{"formula": "trigonal Cd2P2Se6", "sg": "P-31c, #163", "xc": "r2SCAN+rVV10", "total magnetic moment per atom [μB/atom]": 0.00}
{"formula": "rhombohedral MoMn3O6", "sg": "R3, #146", "xc": "r2SCAN meta-GGA", "total magnetic moment per atom [μB/atom]": 0.00}
{"formula": "cubic Pb3Hg4Pd3", "sg": "Im-3m, #229", "xc": "r2SCAN+rVV10", "total magnetic moment per atom [μB/atom]": 0.00}
{"formula": "orthorhombic RbH2SI", "sg": "Pmma, #51", "xc": "rev-vdW-DF2", "total magnetic moment per atom [μB/atom]": 0.00}
{"formula": "tetragonal FeRb3Se2I2", "sg": "I-4m2, #119", "xc": "r2SCAN+rVV10", "total magnetic moment per atom [μB/atom]": 0.00}
{"formula": "monoclinic Au6EuSi3", "sg": "C2/m, #12", "xc": "r2SCAN meta-GGA", "total magnetic moment per atom [μB/atom]": 0.00}
{"formula": "orthorhombic GaCo2Y6", "sg": "Immm, #71", "xc": "r2SCAN meta-GGA", "total magnetic moment per atom [μB/atom]": 0.00}
{"formula": "orthorhombic Zn2NI", "sg": "Pnma, #62", "xc": "DFT (PBE)", "total magnetic moment per atom [μB/atom]": 0.00}
{"formula": "rhombohedral MnNaBr3", "sg": "R3c, #161", "xc": "r2SCAN+U+rVV10", "total magnetic moment per atom [μB/atom]": 0.00}
{"formula": "cubic PbRh4Dy", "sg": "F-43m, #216", "xc": "r2SCAN meta-GGA", "remark": "4f moments left out", "total magnetic moment per atom [μB/atom]": 0.00}
{"formula": "hexagonal MnCs3Te3", "sg": "P6_3/m, #176", "xc": "DFT (PBE)", "total magnetic moment per atom [μB/atom]": 0.57}
{"formula": "TlBiFe2O5", "sg": "P4/mmm", "xc": "r2SCAN+U", "total magnetic moment per atom [μB/atom]": 0.00}
{"formula": "ThFe4As2", "sg": "P42/mnm", "xc": "r2SCAN meta-GGA", "total magnetic moment per atom [μB/atom]": 1.44}
{"formula": "rhombohedral La2LiRbS4", "sg": "R-3m, #166", "xc": "r2SCAN+rVV10", "total magnetic moment per atom [μB/atom]": 0.00}
{"formula": "monoclinic K2CN2", "sg": "C2/m, #12", "xc": "r2SCAN meta-GGA", "total magnetic moment per atom [μB/atom]": 0.00}
{"formula": "orthorhombic RaSi2O3S2", "sg": "Cmc2_1, #36", "xc": "r2SCAN+rVV10", "total magnetic moment per atom [μB/atom]": 0.00}
{"formula": "ScIr2C2", "sg": "P-3m1", "xc": "r2SCAN meta-GGA", "total magnetic moment per atom [μB/atom]": 0.00}
{"formula": "monoclinic IrCoLa2O6", "sg": "P2_1/c, #14", "xc": "PBE+U", "total magnetic moment per atom [μB/atom]": 0.20}
{"formula": "rhombohedral Co3MnHf2", "sg": "R-3m, #166", "xc": "DFT (PBE)", "total magnetic moment per atom [μB/atom]": 0.57}
{"formula": "orthorhombic PtRb2O2", "sg": "Immm, #71", "xc": "r2SCAN meta-GGA", "total magnetic moment per atom [μB/atom]": 0.00}
{"formula": "SrScAlO4", "sg": "Pnma", "xc": "r2SCAN meta-GGA", "total magnetic moment per atom [μB/atom]": 0.00}
{"formula": "HgZrF6", "sg": "I41/amd", "xc": "r2SCAN meta-GGA", "total magnetic moment per atom [μB/atom]": 0.00}
{"formula": "hexagonal HgS", "sg": "P6_3/mmc, #194", "xc": "DFT (PBE)", "total magnetic moment per atom [μB/atom]": 0.00}
{"formula": "trigonal Ir8Fe7", "sg": "P-3m1, #164", "xc": "r2SCAN meta-GGA", "remark": "the magnetic order is undecided", "total magnetic moment per atom [μB/atom]": 0.19}